Q: What does transition-state theory on HSE06-D3(BJ)//r2SCAN+rVV10 give for the reaction O-H* + Hf(NO3)4 → O-Hf(NO3)3* + HNO3 at a full inhibitor layer of bis(dimethylamino)dimethylsilane (bound by SiMe2(NMe2)2 + H* → SiC4H12N* + C2H7N; 1.7 per nm²) on amorphous HfO2 with 6.7 OH per nm² (1.19 nm² cell, gas at 10 Pa) (remark: not checked against measurements; an unconfirmed saddle; one patch of a glass that a learned potential made; with estimated vibrations)?
A: The lg(k/s⁻¹) for the reaction starting from the adsorbed state, 250 °C is 11.7, the log10(k<sub>rev</sub>/s⁻¹) at 250 °C is 10.2 and the log10 γ (γ = reaction probability per collision) at 250 °C is -0.8.

Task: estimate the transition-state theory on rev-vdW-DF2//r2SCAN+rVV10 result for the reaction [C4H9S]* + MoO2Cl2 → Cl* + [C4H9S]MoO2Cl at a full inhibitor layer of butanethiol (bound by BuSH → C4H9S* + ½ H2; 6.1 per nm²), less one molecule per cell, on clean (110) surface of tungsten (1.48 nm² cell, gas at 10 Pa) (remark: not checked against measurements; from a constrained structure, not a true saddle; the adsorbed precursor is ionized, so this holds only at about one per cell; the reference layer relaxed to a lower form; the top may be a constrained point on the way into the layer; with estimated vibrations).
Answer: lg(k/s⁻¹) for the reaction starting from the adsorbed state, 400 °C 6.5

Task: estimate the transition-state theory on rev-vdW-DF2//r2SCAN+rVV10 result for the reaction O-H* + Ru(EtCp)2 → O-Ru(EtCp)* + EtCpH (Ru(EtCp)2 = bis(ethylcyclopentadienyl)ruthenium) at a full inhibitor layer of butanethiol (bound by BuSH + OH* → C4H9S* + H2O; 5.8 per nm²), less one molecule per cell, on (0001) facet of hexagonal La<sub>2</sub>O<sub>3</sub> bearing 10.0 hydroxyl (OH) groups per square nanometer (1.20 nm² cell, gas at 10 Pa) (remark: not checked against measurements; from a constrained structure, not a true saddle; the slab has a lower form; the surface has many forms, and lower ones may exist; with estimated vibrations).
Answer: lg(k/s⁻¹) for the reaction starting from the adsorbed state, 250 °C -55.3

Q: What does transition-state theory on rev-vdW-DF2//r2SCAN+rVV10 give for the reaction N-H* + MoCl5 → N-MoCl4* + HCl at a full inhibitor layer of butyltrihydroxysilane (bound by Si(nBu)(OH)3 + NH2* → SiC4H11O3* + NH3; 3.4 per nm²) on amorphous Si<sub>3</sub>N<sub>4</sub> with 4.3 NH<sub>2</sub> and 4.3 NH per 100 Å² of surface (1.16 nm² cell, gas at 10 Pa) (remark: not checked against measurements; a higher saddle may lie on the way; from a constrained structure, not a true saddle; its edge-sharing tetrahedra may be unusually reactive; its electronic state is in doubt; one patch of a glass that a learned potential made; the slab has a lower form; with estimated vibrations)?
A: The lg(k/s⁻¹) for the reaction starting from the adsorbed state, 400 °C is -12.0.